Calculated properties

According to TASK on r2SCAN+rVV10 geometries, the short-circuited RuO2(100)/Pca2_1-Hf0.5Zr0.5O2(001)/RuO2(100) heterostructure with each electrode terminated by its O plane (8 cation planes thick, ordered alloy, rutile RuO2 strained to fit the film, abrupt single-domain model, polarization counted from cubic fluorite, with 1/2 O removed and 1/2 N added for each outermost cation at its top interface) (remark: not checked against measurements; an electrode reconstructed; sensitive to spin; such voltages were far off in lab checks, mostly with the wrong sign) has a built-in voltage V_bi (top minus bottom electron barrier, D = 0) of -0.86 V. According to HSE06 on r2SCAN geometries, an In atom (bonded to 6 O at 2.02 to 2.62 Å) in In-Zn-O in the amorphous phase (In:Zn at. ratio 5:1) (defect-free, quenched sample 3) (remark: such values missed their lab check, which had only other elements; a learned potential made the glass) has an indium-115 quadrupolar coupling C_Q of -358 MHz. According to G0W0@ωB97X-D3(BJ)//ωB97X-D3(BJ), gaseous Hf(NEt2)2 (name: bis(diethylamido)hafnium) (remark: not checked against measurements) has a BE of occupied level 13 (levels counted from the highest, degeneracies grouped) of 16.4 eV, a BE of occupied level 14 (levels counted from the highest, degeneracies grouped) of 18.6 eV, a BE of occupied level 15 (levels counted from the highest, degeneracies grouped) of 20.8 eV, a BE of occupied level 16 (levels counted from the highest, degeneracies grouped) of 22.8 eV, a BE of occupied level 17 (levels counted from the highest, degeneracies grouped) of 24.1 eV and a BE of occupied level 18 (levels counted from the highest, degeneracies grouped) of 26.9 eV. At the CCSD(T)//ωB97X-D3(BJ) level, the gas-phase dissociative electron attachment e⁻ + SnEtCl3 → SnEtCl2 + Cl⁻ (remark: not checked against measurements) shows a thermodynamic threshold (T = 0 K) of 0.24 eV.